First-principles data

GGA-PBEsol predicts that a Ga substitutional on Ge in tetragonal GeLi$_{2}$S$_{4}$Sr [I$\bar{4}$2m] (under +0.8% of biaxial strain in the (001) plane, 1 in 4) (remark: doubtful: it includes the strain energy of another functional's geometry) has an energy of substitution of 0.80 eV.

MACE-MPA-0 (machine-learned potential) predicts that a Ga substitutional on Si in orthorhombic disilicon dinitride oxide [Cmc2$_{1}$] (1 in 12) has an energy of substitution of 2.59 eV.